At the r2SCAN+rVV10 level, the reaction ZnEt2 → ZnEt* + Et* (dissociative adsorption) on uncovered Cu(110) surface (1.08 nm² cell) shows a net charge of the reacting Zn atom from Bader analysis of the transition state of 0.55 e and a net charge of the reacting C atom from Bader analysis of the transition state of -0.26 e.